Calculations on In_Ga (site 1 of 3) in Ga3Al3AsSb5 in Pm (site fraction 1/6) with HSE06 yield a computed largest gap near EF of 0.965 eV and a computed ε(lowest unoccupied) − ε(highest occupied) of 0.965 eV.
With LDA, we obtain for neutral P_Ga (site 1 of 4) in InGa3P3As in Cm (32 atoms/cell) a computed largest gap near EF of 0.328 eV and a computed ε(lowest unoccupied) − ε(highest occupied) of 0.282 eV.
With HSE06, we obtain for AlB3N4 in P-43m a computed largest gap near EF of 4.965 eV and a computed ε(lowest unoccupied) − ε(highest occupied) of 4.965 eV.
With HSE06@PBE, we obtain for neutral Se_Sn (next to 5 S and 1 Se) in a sheet of Sn3S4Se2 (27 atoms/cell) a computed largest gap near EF of 1.909 eV and a computed ε(lowest unoccupied) − ε(highest occupied) of 1.909 eV.